Simulation summary

crystal  symmetry  system  functional  remark  result
Cu atom adsorbed on the Al/Cu-terminated C2/m-CuAl(100) surface  -  ideal cleavage, energetically preferred termination, indexed in the cell with β = 125°  PBEsol  not checked against measurements; a lower form of the defect may exist; this ideal face wouldn't be stable in equilibrium  E<sub>form</sub>^eff (T = 300 °C, vs. bulk crystal at exact stoichiometry) 0.81 eV
YSi  Cmcm  Y-Si divacancy  RPBE  the same calculation in r2SCAN missed its lab check on diffusion in compounds  defect formation energy (effective), E<sub>f</sub>^eff, for the on-stoichiometry crystal at 300 °C 3.15 eV
ruthenium adatom on the Si termination of CsCl-type RuSi(210)  -  unreconstructed surface, lowest-energy termination  r2SCAN  not checked against measurements; uses lower magnetic states in which it wasn't relaxed; this ideal face wouldn't be stable in equilibrium  E<sub>form</sub>^eff (T = 300 °C, vs. bulk crystal at exact stoichiometry) 1.12 eV
the Mo adatom on Al/Mo-terminated A15 Mo3Al(100)  -  ideal cut, lowest-energy termination  RPBE  not checked against measurements; this ideal face wouldn't be stable in equilibrium  E<sub>form</sub>^eff (T = 300 °C, vs. bulk crystal at exact stoichiometry) 0.62 eV
vacant Al site on the (110) surface of tetragonal D0_22 Al<sub>3</sub>Ti with Al termination  -  unreconstructed surface, lowest-energy termination  RPBE  not checked against measurements; uses lower magnetic states in which it wasn't relaxed  E<sub>form</sub>^eff (T = 300 °C, vs. bulk crystal at exact stoichiometry) 1.27 eV
the Si vacancy on Lu/Si-terminated CrB-type LuSi(001)  -  ideal cut  PBEsol  not checked against measurements; this ideal face wouldn't be stable in equilibrium  E<sub>form</sub>^eff (T = 300 °C, vs. bulk crystal at exact stoichiometry) 0.97 eV
Al<sub>2</sub>Ti  Cmmm, #65  titanium-on-aluminum-site plus aluminum monovacancy pair, in the setting with a < b  RPBE  the same calculation in r2SCAN missed its lab check on diffusion in compounds; uses lower magnetic states in which it wasn't relaxed  defect formation energy (effective), E<sub>f</sub>^eff, for the on-stoichiometry crystal at 300 °C 2.50 eV
Al<sub>3</sub>Sc  Pm-3m, #221  Sc<sub>i</sub> defect  PBEsol  not checked against measurements; its lowest form is Sc on Al's site plus Al interstitial  defect formation energy (effective), E<sub>f</sub>^eff, for the on-stoichiometry crystal at 300 °C 4.31 eV; binding energy for Sc on Al's site and Al interstitial (> 0 is attractive) 0.55 eV